PbNi2F6 in P-31m
functional: r²SCAN+U
E(VB) − E(VB−1) in the spin channel of the valence-band maximum: 0.32 eV

Y3Zn4Ga2 in C2/m
functional: r2SCAN
elastic constant C11: 154 GPa
elastic constant C12: 46.5 GPa
elastic constant C13: 31.9 GPa
elastic constant C22: 174 GPa
elastic constant C23: 46.2 GPa
elastic constant C33: 150 GPa